First-principles data

Ti6TaAlC4 (No. 187), neutral titanium vacancy defect (site 1 of 3), 48-atom cell, chemical potentials of the pure elements | DFT-PBEsol | formation energy E_f: 5.86 eV
SnPtS4 (P-3m1), neutral H interstitial, 36-atom cell, from the pure elements | rev-vdW-DF2 | formation energy E_f: 0.79 eV
CaLaPt2Ni6B2 (No. 191), neutral boron on the platinum site, 36-atom cell, chemical potentials of the pure elements | DFT-r2SCAN | formation energy E_f: 2.22 eV
HfNi4Au (No. 216), neutral nickel vacancy defect, 24-atom cell, chemical potentials of the pure elements | N12 | formation energy E_f: 1.69 eV